DFT results

r2SCAN on HSE06 geometries predicts that cobalt substituting for silicon (Co_Si) in 4H-SiC [P6_3mc] (4H polytype, charge -1, spin 2, on the hexagonal site of Si, about Cs symmetry, nucleus: C with 3 Si at 1.84 to 1.86 Å and 1 Co at 1.98 Å, 1.98 Å from the atom with the most spin, mean of 3 alike) (remark: the ground state is unsure; in a test radical the isotropic part was over 25% off the all-electron value) has a carbon-13 contact hyperfine coupling of 10.6 MHz and a dipolar part of the ¹³C hyperfine interaction, (A∥ − A_iso)/2 of 4.29 MHz.
PBEsol on HSE06 geometries predicts that a substitutional arsenic impurity (As_C) in C [Fd-3m] (charge 0, spin 1/2, about C3v symmetry, nucleus: C with 4 C at 1.54 to 1.56 Å, 2.93 Å from the atom with the most spin, mean of 3 alike) (remark: the cell is far too small for this state) has a carbon-13 contact hyperfine coupling of 24.9 MHz, a dipolar part of the ¹³C hyperfine interaction, (A∥ − A_iso)/2 of 0.12 MHz and an atomic spin population (Voronoi partitioning) of 0.008 electrons.